Computed values

BaPdSi3 (I4mm), (100) surface, 6.6 Å film; HSE06; computed band-gap energy 0.00 eV
(1 1 0)-oriented RhAg3Zn4 surface (P4/mmm, tetragonal), 8.6 Å thick film; HISS; computed band-gap energy 0.00 eV
(1 0 0)-oriented In4AlP4As surface (I-4m2, tetragonal), 4.1 Å thick film; HSE06; computed band-gap energy 2.23 eV
AuBiOSe (Cmme); HSE06; computed band-gap energy 0.39 eV